Crystal & Case & Theory & Remark & ⁵⁵Mn quadrupole coupling constant C$_Q$ [MHz] & Asymmetry parameter η \\
\hline
GaN & F$_\text{N}$-Mn$_\text{Ga}$, charge +1, spin 5/2, about Cs symmetry, nucleus: Mn with 3 N at 2.02 to 2.03 Å and 1 F at 2.29 Å, part of the defect and with the most spin & HSE06 & not checked against measurements & 110 & 0.05 \\